DFT results

compound  symmetry  case  theory  remark  result
Fe4Pt4Ni5  P-1  neutral nickel on the iron site, 26-site supercell  GGA-PBEsol  doubtful: it relaxed to a cell whose proportions differ from the given one's by over 8%  DOS near EF (about ±0.4 eV) 0.950 states/eV per atom; spin polarisation of the electronic states near the Fermi level -44.40 %; total spin magnetic moment of the cell 30.34 μ_B; largest on-site spin moment 2.951 μ_B
filled beta-Mn-type Mo3Pd2N  -  oxygen on the nitrogen site, on 1 of 4 sublattice sites  GGA-PBEsol  -  substitution energy E_sub -0.73 eV
AgSi2Bi3  Cc  -  r²SCAN  -  volumetric mass density 6.893 g/cm³; avg. NN distance rNN 2.701 Å; cell length a 7.693 Å; b-axis lattice constant 13.57 Å; cell length c 7.659 Å; ∠(a, c) of the conventional cell 107.6 deg
Mg4TeS3  Cm  -  evGW@r²SCAN  -  calculated Eg 3.94 eV
Ag2HgGeS3Te  Cm  bismuth on the tellurium site, on 1 of 4 sublattice sites  GGA-PBEsol  doubtful  total spin magnetic moment of the cell 0.482 μ_B; largest on-site spin moment 0.108 μ_B
Cs2SnCl6  P-3m1  -  vdW-DF2  doubtful  hole effective mass (harmonic mean over directions) 3.458 m₀
Sc5ZrIn4  P4/mmm  neutral scandium vacancy defect (site 2 of 3), supercell size: 40 atoms, reference: pure elements  PET-OMat-S (machine-learned potential)  -  defect formation energy 1.45 eV
CrN  I4/mmm  antimony on the chromium site, on 1 of 16 sublattice sites  r²SCAN  doubtful  substitution energy E_sub 4.99 eV
WNiSi  -  (001)-cut slab, thickness ≈ 10 Å, indices referred to the ordered cell, Ti substituted for the outermost W  HSE  -  work function 4.13 eV
MnPdS2(10-10) slab  R-3m  slab thickness = 3.6 Å  GGA-PBEsol  -  calculated Eg 0.00 eV
ZnSb2(100) slab  P4_32_12  slab thickness = 8.9 Å  HSE  -  avg. NN distance rNN 2.665 Å; slab thickness d between the centres of the outermost atoms 8.357 Å; minimum interatomic distance 2.637 Å
Ti5MoCo4  P4/mmm  neutral titanium vacancy defect (site 2 of 3), 40-site supercell  r²SCAN+rVV10  -  DOS near EF (about ±0.4 eV) 0.945 states/eV per atom
LuSb2O4Cl  P4/mmm  neutral antimony on the lutetium site, 32-site supercell  GGA-PBEsol  -  calculated largest energy gap near the Fermi level 0.631 eV; calculated energy gap between occupied and unoccupied states 0.631 eV
Cu4InGaAl2S8  Amm2  -  SevenNet-0 (machine-learned potential)  -  ΔEf -0.68 eV/atom
CoCu4  -  (0001) film, about 10 Å thick ({111} on the underlying cubic axes), with Fe for the outermost Cu  rVV10+SOC  -  DOS near EF (about ±0.2 eV) 1.068 states/eV per atom; largest on-site spin moment 2.393 μ_B; maximum absolute local orbital moment 0.096 μ_B
ScHf2Zn9(100) slab  C2/m  slab thickness = 8.4 Å  r²SCAN+SOC  -  work function 4.11 eV